DFT results

With DFT (r2SCAN), we obtain for Ca2AgCuAs2 (P-6m2) a mass per unit volume of 5.243 g/cc, a nearest-neighbor distance averaged over all atoms of 2.718 angstrom, a lattice parameter along the a axis of 4.324 angstrom, a lattice constant c of 7.851 angstrom and an average Ca-site bond length (12 nearest neighbors) of 3.176 angstrom.